{"formula": "AgO", "sg": "I41/a", "xc": "DFT (PBEsol)", "remark": "without LO-TO splitting", "highest zone-center phonon frequency [cm⁻¹]": 553}
{"formula": "ordered CaSe0.25Te0.75", "sg": "R3m, #160", "xc": "PET-OMat-S (machine-learned potential)", "elastic constant C44 [GPa]": 2.32, "Poisson's ratio (Hill average)": 0.431, "longitudinal speed of sound in a polycrystal [km/s]": 3.219, "transverse speed of sound in a polycrystal [km/s]": 1.123, "elastic Debye temperature [K]": 108.9}
{"formula": "AsGeRu2Sr", "sg": "I4mm, #107", "xc": "hybrid DFT (HSE06)", "density of states within about 0.2 eV of the Fermi level [states/eV per atom]": 0.371, "shear modulus (Hill average) [GPa]": 67.88, "Young's modulus (Hill average) [GPa]": 162.9, "elastic constant C11 [GPa]": 228.9, "elastic constant C12 [GPa]": 65.71, "elastic constant C13 [GPa]": 44.81}
{"formula": "GeIn2S", "sg": "I-42d, #122", "xc": "HISS+SOC", "mean electron effective mass [electron masses]": 0.07}